DFT results

MACE-MPA-0 (machine-learned potential) run on Ta5V3N8 in Amm2 finished: compression modulus = 297 GPa
r2SCAN run on Sr2TaNbN2O4 in P4cc (remark: doubtful) finished: directionally averaged hole effective mass (harmonic mean) = 0.532 m₀
EAM (force field) run on Ni2AgCu4 in #44 (remark: without LO-TO splitting) finished: top zone-centre optical mode = 273 cm-1
HSE06+BSE run on c-zirconium(IV) oxide finished: refractive index at 589 nm including excitonic effects = 2.366 [measured: refractive index 2.166 (cubic, single crystal, at 550 nm, bulk material)]
GFN1-xTB (tight binding) run on W2MoReSe8 in Imm2, +1% biaxial strain in the (010) plane (remark: doubtful: it relaxed to a cell whose proportions differ from the given one's by over 8%) finished: density of states within about 0.4 eV of the Fermi energy = 0.245 states/eV per atom, energy difference ΔE with respect to the unstrained lattice = 1.464 meV per atom, half-trace of the in-plane stress tensor (compression negative) = 1.433 GPa
r²SCAN+rVV10 run on CSe2 in Pa-3, at 1 GPa finished: lattice parameter a = 6.849 Å, density = 3.514 g/cc, average nearest-neighbor distance = 1.691 Å, shortest C nearest-neighbour distance = 1.691 Å, longest C bond length in the first coordination shell = 1.691 Å, ΔV/V = -8.810 %
SevenNet-0 (machine-learned potential) run on Cs2PF6 in #225 finished: V/N = 34 A^3/atom
r²SCAN+SOC run on TaRh5 in #65 finished: density of states within about 0.2 eV of the Fermi energy = 0.749 states/eV per atom
GW (G₀W₀@r²SCAN) run on C9H5N in P-1, at 0.5 GPa finished: computed Eg (direct) = 5.209 eV
PBEsol run on Hf2Co6B in Fm-3m finished: elastic tensor component C44 = 114.3 GPa, maximum local spin moment = 0.374 μB, MAE (positive for easy axis) = 0.000 meV per atom, Ku = 0.000 MJ/m³, μ_orb of the most magnetic element = 0.014 μB, Poisson's ratio (Voigt–Reuss–Hill average) = 0.296
BLYP run on Ag2Pd2SbAs in #99, in the Rh2Pd2SbAs lattice finished: density of states within about 0.2 eV of the Fermi energy = 0.373 states/eV per atom
HSE06 run on Co7Ni3 in #12 (remark: doubtful: it includes the strain energy of another functional's geometry) finished: formation enthalpy = -0.1 eV/atom